Calculated properties

PBEsol ΔSCF on r²SCAN+rVV10 geometries predicts that a surface Si atom (bonded to 3 Co and 3 Si, and to Br of the adsorbate; 0.1 Å below the adsorbate-free surface's top heavy atom) beside adsorbed atomic Br on clean CoSi2(111) surface with Si–Co–Si trilayer termination (θ = 0.91 nm⁻²) (remark: its lab check passed, but had no case like this) has a Si 2p3/2 core-level binding energy relative to E_F (calibrated against one experimental peak) of 99.58 eV and a Si 2p3/2 binding energy shift relative to the substrate peak of 0.00 eV.

r²SCAN-D4//ωB97X-D3(BJ) gives the gas-phase reaction MoOF4 + Si(OOH)(OSiH3)3 → MoO(OOSi(OSiH3)3)F3 + HF (second reactant: a molecular model of a hydroperoxide; surface modeled: silica) (remark: not checked against measurements; another of the model's groups binds in the highest saddle, which may lie too low) an activation enthalpy ΔH‡ at 298 K for the singlet pathway from isolated reactants of 9.2 kJ mol⁻¹.

DD-RSH-CAM predicts that a substitutional F impurity at the Te site in rhombohedral Sb2Te3 in R-3m, no. 166 (substitutional site 3a, coordination number 6 with Sb ligands, mean bond length at the site 3.16 Å) (remark: an unsure finite-size correction; spin-orbit coupling matters here, and is left out; a charge may not be stable; this method missed its lab check) has an E(+1/-1) - E_VBM of 0.17 eV and an E_CBM - E(+1/-1) of 0.11 eV.

rev-vdW-DF2 predicts that interstitial H inside the layer in free-standing monolayer 1T-ZrS2 (remark: a shallow level, mostly set by the cell's size; depends on the cell's size; the same atoms are lower as another defect; one charge is never the lowest in HSE06 (negative U); such values missed their lab check) has an E(+1/0) - E_VBM of 0.92 eV, an E_CBM - E(+1/0) of 0.22 eV and a (+1/0) charge transition level relative to the vacuum level of -5.68 eV.